First-principles data

The (110) surface of Ni₂Pd₁₆B₃ in C2/m was studied in r²SCAN, where its electron work function equals 4.43 eV.
Within GGA-PBEsol, the (101̄0) surface of V₉InSn₂ in P3̄c1 is found to have an electron work function of 4.25 eV.